Ta2TiSi6 (space group #21) by PBE => density of states within about 0.2 eV of the Fermi energy 0.244 states/eV per atom
HfMg (space group #187) by MS2 => density of states within about 0.2 eV of the Fermi energy 0.641 states/eV per atom, average Fermi velocity 3.774 10⁵ m/s
ScBiAl2O6 (space group R3) by PBE => atomic volume 10.8 Å³/atom
Ni2Cu3 (space group #12), under biaxial strain of -1.2% in the (001) plane by EAM (force field) => energy difference ΔE with respect to the unstrained lattice 2.381 meV atom⁻¹, mean in-plane stress (negative in compression) -2.803 GPa
Sb2Ge3O9, sheet, ΔL/L0 = +1.5% along the in-plane direction orthogonal to a shortest lattice vector, other dimensions clamped by LDA => ionization potential (IP) 6.64 eV
ordered Ta0.5Nb0.5C (space group #5) by PET-OMAD-S (machine-learned potential) => bulk modulus B0 291 GPa
W4Mo3N7 (space group #187), under biaxial strain of +2.4% in the (11-20) plane by r²SCAN => lattice constant a 2.903 Å, c lattice constant 20.66 Å, crystallographic density Dx 12.59 g/cm3, average nearest-neighbor distance 2.182 Å, minimum first-shell coordination distance d_min of Mo 2.251 Å, ε⊥ (normal to the (11-20) plane) -1.470 %
Sn2GeSi3N8 (space group #6) by LDA (remark: doubtful: it includes the strain energy of another functional's geometry) => ΔEf -0.71 eV/atom
ordered Ga0.5Al1.5O3 (space group #8), +1.5% equibiaxial strain in (001), other strain components zero by PET-MAD-S 1.6 (machine-learned potential) => energy difference ΔE with respect to the unstrained lattice 5.978 meV atom⁻¹, mean in-plane stress (negative in compression) 6.402 GPa
MgCd2Se3 (space group P63mc) by PBE => bulk modulus B0 45 GPa
aluminium antimonide (AlSb) (space group #216), ε_[111] = +0.5%, uniaxial by MACE-MPA-0 (machine-learned potential) => energy difference ΔE with respect to the unstrained lattice 0.187 meV atom⁻¹, uniaxial normal stress (compression negative) 0.404 GPa
Li2MnCoAs2 (space group #115), +2.4% equibiaxial strain in (001), other strain components zero by PBE (remark: doubtful) => magnetic moment 0.26 μB/atom
ScSr2TaO6 (space group #25), ε_[100] = +1%, uniaxial by PBE => lattice constant a 4.108 Å, lattice constant b 8.210 Å, c lattice constant 4.066 Å, crystallographic density Dx 6.021 g/cm3, average nearest-neighbor distance 2.141 Å, minimum first-shell coordination distance d_min of Ta 1.955 Å
TiTaRuCo5 (space group #25) by LAK => density of states within about 0.2 eV of the Fermi energy 0.862 states/eV per atom
RuCuGa4 (space group Pmmm), +0.75% biaxial strain in the (001) plane by LDA => longest Cu–X distance (X = first-shell neighbor) 2.545 Å, ε⊥ (normal to the (001) plane) -0.549 %
Ga3As2Sb (space group Cm) by LDA (remark: doubtful: it includes the strain energy of another functional's geometry) => ΔEf -0.21 eV/atom
CdSn5O6, sheet, using the MgSn5O6 cell parameters by PBE0@PBE (remark: doubtful) => ionization potential (IP) 5.97 eV
aluminium nitride (AlN), sheet by PBEsol => average in-plane Young's modulus Y2D 112.4 N/m
Pb2SbCl (space group #123) by LAK => density of states within about 0.2 eV of the Fermi energy 0.230 states/eV per atom
Bi2TiAlO6 (space group #87), under 6 GPa by PET-OMAD-S (machine-learned potential) => atomic volume 11.0 Å³/atom
WCr3O12 (space group #6) by r2SCAN+rVV10 (remark: doubtful: it includes the strain energy of another functional's geometry) => ΔEf -1.74 eV/atom
TaRuCu2 (space group #123) by PBE => θD^el 319.6 K
ordered Ti0.5Zr0.5S2 (space group #164) by PBE+D3(BJ) => crystallographic density Dx 3.712 g/cm3, average nearest-neighbor distance 2.488 Å, lattice constant a 3.508 Å, c lattice constant 11.22 Å, average distance from the Zr site to its 6 nearest neighbors 2.532 Å
In3GaAs3Sb (space group Pm) by PBEsol => crystallographic density Dx 5.578 g/cm3, average nearest-neighbor distance 2.579 Å, lattice constant a 7.461 Å, lattice constant b 4.301 Å, c lattice constant 7.481 Å, conventional unit cell angle β 109.4 degrees